According to a learned potential, on slabs that it relaxed and DFT didn't, yttrium iridium telluride (Y4IrTe3) [Cmmm] has a mean surface energy of the equilibrium shape, from slabs that a learned potential relaxed and DFT didn't of 0.77 J/m², a share of the equilibrium shape on its main form of face, from slabs that a learned potential relaxed and DFT didn't of 55 %, a flatness of the equilibrium shape, from slabs that a learned potential relaxed and DFT didn't of 1.008, an elongation of the equilibrium shape, from slabs that a learned potential relaxed and DFT didn't of 1.04 and a sphericity of the equilibrium shape, from slabs that a learned potential relaxed and DFT didn't of 0.87.
Experimentally, Bi2Te3 (R-3m) has a smallest direct gap of 0.18 eV. At the HSE06 level, bismuth telluride (Bi2Te3) [C2/m] shows a calculated least direct gap of 0.68 eV.
According to HSE06, La2MgNbO6 [P21/c] has a calculated band gap of 1.68 eV.
According to r2SCAN+rVV10, for its lowest face, Sr2Cu2In intermetallic [Immm] has a surface energy of 0.76 J/m² and a work function of 2.33 eV.
According to r2SCAN+U+rVV10, Ti2V4O9 [P-3c1] has a volume of 10.2 Å³/atom.
According to r2SCAN+rVV10, AgCuAl2Te4 [I-4] has a bulk modulus of 54 GPa.
According to r2SCAN+rVV10, Cd4SiS6 [Cc] has a net moment of 0.00 μB/atom.
According to r²SCAN, lead magnesium cadmium oxide (PbMgCdO4) [P4122] has an energy of formation of -1.66 eV/atom.
As measured, BaCO3 (Pnma) has a density of 4.29 g/cm³ (witherite). At the r²SCAN level, witherite (BaCO3) shows a density of 4.29 g/cm³, an energy above competing phases of -390 meV/atom and a cohesive energy of 6.06 eV/atom.
At the r²SCAN level, HfPdCu2 intermetallic [Pmmn] shows a net moment of 0.00 μB/atom.
At the G₀W₀@r2SCAN (with r2SCAN's spin-orbit coupling added) level, Mg3ZnTe4 [P-43m] shows a calculated least direct gap by G0W0 with spin-orbit coupling of 3.23 eV and a calculated excess of the least direct gap over the band gap by G0W0 with spin-orbit coupling of 0.00 eV.
At the r²SCAN level, ThSbTe [P4/nmm] shows a shear modulus of 35 GPa and a Young's modulus of 90 GPa.